DFT results

* Mg substituting for Sc at the Σ5 (310)[001] symmetric tilt grain boundary in L12 Al3Sc, substituting for Sc 0.4 Å from the boundary plane, one solute atom per 1.06 nm²: r2SCAN meta-GGA (remark: not checked against measurements) segregation energy from substitutional solution in the Al3Sc bulk (negative when the solute is bound) -0.99 eV
* substitutional Ru on the Al sublattice at the Al3Sc(111)/N-terminated wurtzite AlN(000-1) coincidence interface, one solute per 1.16 nm² of interface, lattice-matched at 4:13 surface cells with a 13.9° twist, mismatch strain of 3.2% and 3.2% taken up by AlN: RPBE (remark: not checked against measurements; an idealized interface, with no sites tried inside the AlN; the solute relaxes over 1 Å off that site) E_seg,min (from a substitutional site in bulk Al3Sc, negative if bound) -0.58 eV